{"compound": "an O vacancy with added 2 H near the interface of SiO2 on the polar faces of Al0.25Ga0.75N", "system": "1.0 Å into the amorphous SiO2 from interface 1, the metal face, (0001), of Al0.25Ga0.75N against SiO2", "method": "HSE06", "remark": "one site in one model; not checked against measurements", "binding energy (positive if bound) relative to 2 separate atoms of interstitial H 3.8 Å into the amorphous SiO2 (Fermi level at the CBM of Al0.25Ga0.75N) [eV]": 0.88}